{"compound": "gaseous Ni(PF3)4", "system": "name: tetrakis(trifluorophosphine)nickel", "method": "r2SCAN-D4//ωB97X-D3(BJ)", "remark": "not checked against measurements; the double hybrid and the other functionals disagree", "vertical ionization energy [eV]": 9.45, "adiabatic ionization energy [eV]": 8.72}
{"compound": "polar orthorhombic (Pca21) Hf0.5Zr0.5O2 with Ge on 6.25% of the cation sites", "system": "(001) film at 0% biaxial strain, one quasi-random Hf15Zr15Ge2O64 cell", "method": "r2SCAN+rVV10", "density [g/cm³]": 8.093, "effective polar phonon frequency [cm-1]": 297}